With r²SCAN, we obtain for MnGaAl$_3$ (Imma) (nonmagnetic calculation) an electronic density of states near the Fermi level (within about 0.2 eV) of 0.496 states/eV per atom and an E − E$_{FM}$ (FM-initialized reference) of 168.8 meV per Mn atom.

With rVV10, we obtain for C$_{14}$H$_{24}$Ge$_2$ (C2/m) (remark: doubtful) a harmonic average of the effective mass of holes over crystal directions of 2.605 m0.

With PBEsol, we obtain for NiAs-type MgTe (biaxially strained by +4.5% in the (0001) plane, cell otherwise fixed) a harmonic average of the effective mass of holes over crystal directions of 0.231 m0, a strain energy per atom of 35.06 meV atom⁻¹ and a direction-averaged in-plane stress σ$_{ip}$ (positive for tension) of 4.414 GPa.

Calculations on ZrPdAuPb (F-43m) with PBEsol yield a lowest zone-centre optic mode frequency (negative when imaginary) of 83.22 cm-1.

Calculations on Mg$_2$GdLi (I4/mmm) (in the Mg$_2$GdAg lattice) with WC yield an electronic density of states near the Fermi level (within about 0.4 eV) of 0.925 states/eV per atom and a maximum site-projected spin moment of 7.226 Bohr magnetons.

Calculations on LiSnNO (Pmmn) (in the LiTiNO lattice) with PBEsol yield a θ$_D$ from elastic constants of 667.7 K.

With HSE06, we obtain for CoIrNi$_4$Zn$_2$C$_2$ (I4/mmm) an elastic constant C$_{33}$ of 551.3 GPa, an elastic constant C$_{44}$ of 79.62 GPa, a Hill-averaged Poisson ratio of 0.321, a longitudinal wave velocity of the polycrystalline aggregate of 5.993 km/s, an isotropic aggregate V$_S$ of 3.078 km/s and a θ$_D$ from elastic constants of 464.1 K.

With r²SCAN, we obtain for ZrVSi$_2$O$_7$ (C2) (nonmagnetic calculation) a lattice constant a of 6.470 Å, a lattice constant b of 8.000 Å, a c lattice constant of 4.912 Å, a density of 4.113 g cm⁻³ and a mean nearest-neighbour distance of 1.700 Å.

Calculations on Hg$_3$Zn$_3$Se$_4$Te$_2$ (Cm) with PBEsol yield an E$_f$ of -0.34 eV per atom.

With HSE06, we obtain for InNi$_8$CuSn$_2$ (P3m1) (in the PdNi$_8$CuSn$_2$ lattice) an electronic density of states near the Fermi level (within about 0.4 eV) of 0.431 states/eV per atom.

With PBEsol, we obtain for KSrGeO$_3$F (P-6m2) an average electron effective mass of 0.52 m0.

Calculations on TeO$_2$Cl$_2$ (Fdd2) with SevenNet-l3i5+D3(BJ) (machine-learned potential) yield an E$_f$ of -0.45 eV per atom.

With r²SCAN, we obtain for Fe$_8$Co$_4$GaGe$_3$ (P-43m) an electronic density of states near the Fermi level (within about 0.4 eV) of 0.667 states/eV per atom, a spin polarisation in the vicinity of the Fermi level of -45.13 %, a VRH shear modulus G of 77.32 GPa, a Young's modulus (Voigt–Reuss–Hill average) of 202.9 GPa, an elastic constant C$_{11}$ of 221.5 GPa and an elastic constant C$_{12}$ of 158.9 GPa.

With WC, we obtain for MgLa$_2$FeO$_6$ (C2/m) a net spin moment of 0.20 μ_B/atom.

Calculations on Ti$_5$Pt$_3$ (P-4m2) with r²SCAN yield an electronic density of states near the Fermi level (within about 0.2 eV) of 0.690 states/eV per atom.

With HSE06, we obtain for Sc2Se2Te (Immm) (+1% biaxial strain in the (001) plane, other dimensions held) an average electron effective mass of 0.56 m0.